Compound & Space group & Theory & Remark & net magnetic moment μ [Bohr magnetons per atom] \\
\hline
trigonal Bi$_2$S$_3$ & P-3m1, trigonal & r2SCAN+rVV10 & - & 0.00 \\
tetragonal Sn$_2$Cd$_2$Ba & I4/mmm, tetragonal & DFT-r2SCAN & - & 0.00 \\
cubic SnLi & Pm-3m, cubic & DFT-PBEsol & - & 0.00 \\
rhombohedral Al$_3$MgCa$_2$ & R-3m, rhombohedral & DFT-PBEsol & - & 0.00 \\
monoclinic NiSiP$_4$ & P2/m, monoclinic & DFT-r2SCAN & - & 0.00 \\
LiRh & P-6m2 & DFT-r2SCAN & the magnetic order is undecided & 0.00 \\
tetragonal PaAlO$_4$ & I4$_1$/amd, tetragonal & DFT-r2SCAN & - & 0.00 \\
cubic Ga$_4$Ni$_3$Si$_3$ & Im-3m, cubic & DFT-r2SCAN & - & 0.00 \\